Simulation summary

Within PBEsol (partly with r2SCAN force constants) + T-matrix and Boltzmann transport, the arsenic interstitial in β-Ga2O3 (charge state +5, free-carrier scattering neglected, defect concentration 1 × 10²⁰ cm⁻³) (remark: the same calculation in r2SCAN missed its lab check on dopants that give free carriers; the defect's scattering is probably a little low) is found to have a mean phonon-defect scattering rate (1.5 THz) of 31 ns⁻¹, a mean phonon-defect scattering rate (2 THz) of 240 ns⁻¹, a mean phonon-defect scattering rate (3 THz) of 220 ns⁻¹, a mean phonon-defect scattering rate (4 THz) of 250 ns⁻¹ and a mean phonon-defect scattering rate (6 THz) of 330 ns⁻¹.

A surface Zr atom (bonded to 6 O, and to C of the adsorbate; 1.6 Å below the adsorbate-free surface's top heavy atom) beside intact adsorbed Ru(EtCp)2 on hydroxylated monoclinic ZrO2(-111), with 4.5 bridging OH per nm² (coverage 0.75 per nm²) was studied in PBEsol ΔSCF on r2SCAN+rVV10 geometries (remark: its lab check passed, but had no case like this; less sure for a transition metal in a compound), where its core-level Zr 3d5/2 binding-energy shift (relative to the substrate's own line) equals -0.22 eV.

the Si–N bond-breaking reaction in the etching of SiCN by aqueous OH⁻ with N(CH3)4⁺, modeled by the Si(CH3)(NH2)2-NHSiH3 cluster (3 extra explicit H2O, [preassociated etchant] = 1 M, associative mechanism) was studied in PBE0-D3(BJ)/SMD//B3LYP-D4 (remark: this method missed its lab check; the change with temperature is unreliable; ωB97M-V's Si-N barriers are far below those from measured etch rates), where its log10 of the Eyring rate per bond in s⁻¹ (80 °C, 1 mol/L of preassociated etchant) equals 0.6.

An F atom (in C2F2; bonded to C; F-C 1.34 Å) of reacted hexafluorobutadiene (split into C2F3 (on N and Si), C2F2 (on N and Si) and F (on Si)) on bare β-Si3N4(0001) (coverage 0.67 per nm²) was studied in r2SCAN ΔSCF on r2SCAN+rVV10 geometries (remark: its lab check passed, but had no case like this; the surface is metastable, as it has a lower form; other products may be lower), where its core-level F 1s binding energy (from the vacuum level of the adsorbate-free surface, calibrated to one measured line) equals 692.42 eV.

a Ge dangling bond bonded to two Si atoms and one Ge atom near the interface between SiO2 and fully relaxed Si0.5Ge0.5(001) (0.9 Å into the Si0.5Ge0.5 from interface 1, total charge 0, reaction: Ge• + H2S → Ge-SH + H) was studied in DFT (r2SCAN) (remark: one path at one site in one model; the released atom ends up bonded, not free; the top is that of the reactants' approach, before the bond breaks; r2SCAN's zero-point terms may not suit the hybrids; only H's modes are counted, with one too many at the saddle; not checked against measurements), where its zero-point correction to the forward barrier (with hydrogen) equals 0.004 eV, its zero-point correction to the forward barrier (with deuterium) equals 0.003 eV, its zero-point correction to the reverse barrier (with hydrogen) equals 0.066 eV, its zero-point correction to the reverse barrier (with deuterium) equals 0.046 eV, its zero-point correction to the reaction energy (with hydrogen) equals -0.062 eV and its zero-point correction to the reaction energy (with deuterium) equals -0.044 eV.

An In atom (bonded to 5 O at 2.08 to 2.16 Å) in amorphous In-Ga oxide (In:Ga = 2:1) (defect-free, quenched sample 5) was studied in LAK on r2SCAN geometries (remark: such values missed their lab check, which had only other elements; a learned potential made the glass), where its quadrupole coupling C_Q of ¹¹⁵In equals -61 MHz.

The band of the O-H stretch of hydrogen-bonded OH bonded to Hf and Si (the higher in wavenumber of 2 such; one mode per cell) at the reacting site after the step O-H* + HfCl4 → O-HfCl3* + HCl on α-quartz SiO2(10-10), vicinal silanol density 7.6 nm⁻² (supercell cross-section 1.3 nm²) was studied in rev-vdW-DF2 (remark: not checked against measurements; the product may have lower forms), where its infrared intensity (per cell, field normal to the surface) equals 100 km/mol.

Within DFT (r2SCAN), the complex formed by the nitrogen interstitial and a zirconium-on-hafnium substitution in monoclinic HfO2 (space group P21/c, monoclinic) (charge state +3) (remark: such values missed their lab check, which had only other elements) is found to have an initial-state Hf 4f binding-energy shift from the perfect crystal (one atom 3.3 Å from the defect's centre) of 0.75 eV, an initial-state Hf 4f binding-energy shift from the perfect crystal (one atom 3.5 Å from the defect's centre) of 0.84 eV, an initial-state Hf 4f binding-energy shift from the perfect crystal (one atom 3.6 Å from the defect's centre) of 0.47 eV, an initial-state Hf 4f binding-energy shift from the perfect crystal (one atom 3.7 Å from the defect's centre) of 0.67 eV and an initial-state Hf 4f binding-energy shift from the perfect crystal (one atom 3.8 Å from the defect's centre) of 0.49 eV.

Within PBEsol on r2SCAN geometries, vacancy-assisted hafnium migration in Mo3Si (space group Pm-3n, cubic) (Mo-site species + V_Mo pair, chemical-potential range cut off by elemental precipitation or spontaneous vacancies, stability against other compounds not imposed) (remark: the same calculation in r2SCAN missed its lab check; diffusion in real samples may be far faster) is found to have an activation energy of diffusion with equilibrium vacancies (Mo-rich) of 5.40 eV and an activation energy of diffusion with equilibrium vacancies (Si-rich) of 4.91 eV.

the reaction Ni(CH2CHCH2)(Cp)* → Ni(cyclo[CCHCHCHCH])(CH2CHCH2)* + H* on Al/Ni-terminated NiAl(110) precovered with 12.8 Al per nm² (cell cross-section 0.94 nm^2) was studied in optB88-vdW//rev-vdW-DF2 (remark: the same calculation in rev-vdW-DF2 missed its lab check on clean surfaces' barriers; the surface itself rearranges; a lower path, on which other bonds change too, may exist), where its activation barrier from the adsorbed reactant equals 2.27 eV and its energy of the transition state relative to the gas-phase reactant equals 0.17 eV.

the intermediate in the aqueous cleavage of the Si-O bond of Si(OH)3-OTi(OH)3 (a cluster model of a silicate of Ti) by HF2⁻ (3 further explicit waters, etchant at 1 mol/L, associative path; at this point: adduct) was studied in ωB97M-V/SMD//B3LYP-D4, where its Si-O Wiberg bond order (bond to the leaving group) equals 0.54.

an isolated Ag adatom on Au(111) under 1.5% biaxial tensile strain was studied in transition-state theory on PBEsol with r2SCAN+rVV10's prefactor (remark: not checked against measurements), where its rate per path of hopping in the easiest direction (25 °C) equals 2.9e+10 s⁻¹ and its rate per path of hopping in the easiest direction (100 °C) equals 6.5e+10 s⁻¹.

Within r2SCAN ΔSCF on r2SCAN+rVV10 geometries, a C atom (in C5H7O; bonded to 3 H and C; one of 2 alike) of reacted acetylacetone (enol) (split into C5H7O (on Ti), O (on Ti) and H (on Ti)) on Ti(0001) (clean surface) (coverage 0.84 × 10¹⁴ cm⁻²) (remark: its lab check passed, but had no case like this; other products may be lower) is found to have a core-level C 1s binding energy (from the Fermi level, calibrated to one measured line) of 284.81 eV.

Within RPBE-D3//r2SCAN+rVV10, Mo(CO)6 adsorbed on fluorinated anatase TiO2(101), with 5.2 terminal F and 5.2 bridging F per nm² (coverage 0.86 per nm², intact) (remark: not checked against measurements; the gap nearly closes, so it's sensitive to the cell and method) is found to have an adsorption energy (negative if bound) of -0.44 eV.

Within PBE0-D3(BJ)//ωB97X-D3(BJ), the gas-phase reaction of Pt(CH2CHCH2)2 with CH4 giving the oxidative-addition product PtH(CH2CHCH2)2(CH3) (remark: the same calculation in ωB97M-V missed its lab check on transition metals' reaction enthalpies; a species has a lower, rearranged form) is found to have a reaction enthalpy at 298 K of 111.5 kJ/mol.

Within PBEsol on rescaled r2SCAN geometries, a free-standing 2.97 nm thick (111) film of TaC (space group Fm-3m) (23 atomic layers, both faces Ta-terminated) is found to have a density of states at the Fermi level of 0.356 states/(eV atom).

The recoil ejection of Mo from the surface of initially bare Mo(100), then modified (added S: 2.5 per nm²) (kick along the outward normal to the Mo atom, which has 9 Mo-Mo and 1 Mo-S bonds to the surface and lies 0.98 Å below the highest atom, 0.79 nm² cell at 0 K, one trajectory after a recoil of 7.046 eV) was studied in r2SCAN molecular dynamics, where its magnetic moment within the Mo's atomic spheres (at 15.13 fs) equals 0.00 μB, its magnetic moment within the Mo's atomic spheres (at 31.7 fs) equals 3.01 μB, its magnetic moment within the Mo's atomic spheres (at 47.5 fs) equals 3.68 μB, its magnetic moment within the Mo's atomic spheres (at 69.68 fs) equals 4.11 μB, its magnetic moment within the Mo's atomic spheres (at 95.03 fs) equals 4.32 μB and its magnetic moment within the Mo's atomic spheres (at 124.76 fs) equals 4.44 μB.

An ordered monolayer of the alcohol C8H18O (R-OH → RO* + ½ H2, R = octyl) on unmodified platinum (111) (packing density 4.28 molecules/nm², 2 per supercell) was studied in optB88-vdW on rev-vdW-DF2 geometries (remark: this kind of calculation missed its lab check; such changes were mostly too negative; noisy by about 0.05 eV), where its change in work function on coating equals -1.34 eV.

Within DFT (r2SCAN), an O atom (bonded to 3 Ga; 3.57 Å from the defect) at interstitial H (charge +1; as a hydroxyl; nearest metals Ga at 2.3 Å, Zn at 2.3 Å, Ga at 2.7 Å, Ga at 3.0 Å and Ga at 3.6 Å) in a-GaZnO (Ga:Zn = 5:1) (remark: such values missed their lab check; a learned potential made the glass) is found to have a quadrupole coupling C_Q of ¹⁷O of 5.65 MHz and a field-gradient asymmetry η of 0.21.

Within r2SCAN+rVV10, cation–anion codoped Pca2₁ ZrO2 (La on 3.12% of cation sites, H on 1.56% of anion sites) (zero stress, single Zr31LaO63H SQS, lowest-energy unconstrained switching path found, 32 f.u. reversed) is found to have a volume per cation site (at the transition state) of 34.30 Å³ and a calculated band gap (at the transition state) of 4.53 eV.

Within ωB97M-V/SMD//B3LYP-D4, the Si(NH2)3-N(SiH3)2 + H2O reaction in aqueous solution (H2PO4⁻-assisted Si–N cleavage, silicon nitride cluster model) (associative attack at 1 molar etchant, with 3 more water molecules included explicitly) (remark: this method missed its lab check; another of the molecules may react from a side branch more easily; a lower path may exist; ωB97M-V's Si-N barriers are far below those from measured etch rates) is found to have a Gibbs energy barrier at 25 °C (largest rise from the reactants or any minimum reached first) of 50.8 kJ/mol and a log10 of the Eyring rate per bond in s⁻¹ (25 °C, 1 mol/L of etchant) of 3.9.

NbN (space group Fm-3m, cubic) (one-dimensional strain normal to (111), laterally clamped) was studied in DFT (r2SCAN) (remark: in r2SCAN the structure is unstable, or nearly so, even before it's strained), where its volume change (at 18% tensile strain) equals 18.0 %, its volume change (at 21% tensile strain) equals 21.0 %, its volume change (at 24% tensile strain) equals 24.0 %, its volume change (at 27% tensile strain) equals 27.0 %, its volume change (at 30% tensile strain) equals 30.0 % and its volume change (at 33% tensile strain) equals 33.0 %.

B on N's site next to Si on B's site in h-BN (space group P63/mmc) (at the measured lattice, charge 0, spin 1/2, about Cs symmetry, nucleus: B with 2 N at 1.45 to 1.46 Å and 1 B at 1.61 Å, 1.61 Å from the atom with the most spin, mean of 2 alike) was studied in r2SCAN on HSE06 geometries (remark: in a test radical the isotropic part was over 25% off the all-electron value), where its isotropic ¹¹B hyperfine coupling a equals -22.4 MHz and its axial ¹¹B hyperfine coupling b (A∥ = a + 2b) equals 3.25 MHz.

Within LAK on r2SCAN geometries, an O atom (bonded to 1 In, 1 Ga and 1 Zn at 1.84 to 2.09 Å) in amorphous 2:3:1 indium-gallium-zinc oxide (sample 7, generated by quenching, no defect introduced) (remark: such values missed their lab check; a learned potential made the glass) is found to have a quadrupole coupling C_Q of ¹⁷O of 4.17 MHz.